PBE0-D3(BJ) run on the gas-phase reaction WF2 → WF + F (remark: spin-orbit coupling is treated only roughly; a ground state's spin is unsure) finished: W-F internuclear distance to the outgoing ligand in the undissociated reactant = 1.815 Å, total Mayer-Wiberg bond order to the leaving ligand = 0.93, relaxed force constant of the cleaved bond, before cleavage = 552 N/m, Σq_Bader over the atoms of the leaving ligand, reactant state = -0.66 e, electronic dissociation energy to unrelaxed fragments = 563 kJ mol⁻¹